Zn and Ti co-doped wurtzite GaN (8.33% and 8.33% of cation sites, respectively), (0001) film, 0% biaxial strain, one Ga₄₀Zn₄Ti₄N₄₈ SQS, single-domain; r2SCAN+rVV10 (remark: not checked against measurements); C11: 338 GPa; C12: 139 GPa; C13: 107 GPa; C33: 356 GPa; C44: 87 GPa
Ce-doped polar orthorhombic Hf₀.₅Zr₀.₅O₂ (Pca2₁) with Ce on 12.5% of cation sites, coherently strained (111) film, -2% biaxial, disorder represented by one Hf₁₄Zr₁₄Ce₄O₆₄ quasirandom cell, single ferroelectric domain, 1-axis long, 3-axis parallel to the fluorite-referenced polarization; LDA (remark: not checked against measurements); C11: 417 GPa; C22: 411 GPa; C33: 394 GPa; C23: 156 GPa; C13: 161 GPa; C12: 186 GPa
polar orthorhombic (Pca21) ZrO2 with Ti on 12.5% of the cation sites, (001) film at -2% biaxial strain, one quasi-random Zr28Ti4O64 cell, single domain, axis 1 the long one and 3 along the polarization as counted from fluorite; LDA (remark: not checked against measurements); C11: 454 GPa; C22: 395 GPa; C33: 405 GPa; C23: 151 GPa; C13: 145 GPa; C12: 207 GPa
orthorhombic Pca2_1 ZrO₂ with Gd and Ti on 6.25% and 3.12% of the cation sites and compensating V_O on 1.56% of the O sites, 0 GPa, Zr₂₉Gd₂TiO₆₃ quasirandom supercell, single configuration, single domain, 1-axis on the long axis, 3-axis on the polarization vector as defined from cubic fluorite; r2SCAN+rVV10 (remark: not checked against measurements); C11: 345 GPa; C22: 373 GPa; C33: 372 GPa; C23: 127 GPa; C13: 110 GPa; C12: 139 GPa
polar Pca2₁ Hf₀.₅Zr₀.₅O₂ containing Cr on 18.8% of cation sites together with compensating O-site vacancies on 4.69% of O sites, 0 GPa, Hf₁₃Zr₁₃Cr₆O₆₁ quasirandom supercell, single configuration, single domain, 1-axis on the long axis, 3-axis on the polarization vector as defined from cubic fluorite; PBEsol (remark: not checked against measurements); C11: 267 GPa; C22: 334 GPa; C33: 310 GPa; C23: 102 GPa; C13: 80 GPa; C12: 110 GPa
polar orthorhombic (Pca21) Hf0.5Zr0.5O2 with Ho on 6.25% of the cation sites and compensating vacancies on 1.56% of the O sites, stress-free, one quasi-random Hf15Zr15Ho2O63 cell, single domain, axis 1 the long one and 3 along the polarization as counted from fluorite; HSE06 (remark: not checked against measurements); C11: 349 GPa; C22: 395 GPa; C33: 393 GPa; C23: 129 GPa; C13: 105 GPa; C12: 137 GPa
wurtzite AlN containing 33.3 at.% yttrium relative to total cations, (0001) film, -3% biaxial strain, one Al₃₂Y₁₆N₄₈ SQS, single-domain; r²SCAN (remark: not checked against measurements); C11: 261 GPa; C12: 137 GPa; C13: 130 GPa; C33: 279 GPa; C44: 51 GPa
wurtzite GaN containing 16.7 at.% scandium relative to total cations, (0001) film, +1% biaxial strain, one Ga₄₀Sc₈N₄₈ SQS, single-domain; LDA (remark: not checked against measurements); C11: 307 GPa; C12: 132 GPa; C13: 115 GPa; C33: 289 GPa; C44: 86 GPa